Task: estimate the PBEsol ΔSCF on r²SCAN+rVV10 geometries result for a surface Zn atom (bonded to 3 O; 1.4 Å below the adsorbate-free surface's top heavy atom) beside intact adsorbed SiH4 on hydroxylated w-ZnO(0001) with a bridging OH coverage of 5.6 nm⁻² (at a coverage of 0.92/nm²) (remark: its lab check passed, but had no case like this; the slab has an unscreened polarization field; the slab's own field lowers the top's lines by roughly 0.2 eV against the substrate's; at best metastable, as a reacted form is lower; a bond of the surface opens).
Answer: XPS chemical shift of Zn 2p3/2 from the substrate component 0.46 eV